With LDA, we obtain for C₅H₅N₃O in P1̄ (remark: doubtful: it includes the strain energy of another functional's geometry) an enthalpy of formation of -0.29 eV per atom. With MACE-MPA-0+D3(BJ) (machine-learned potential), we obtain for K₂BiSbO₄ in C2 a lowest zone-centre optic mode frequency (negative when imaginary) of 74.32 1/cm.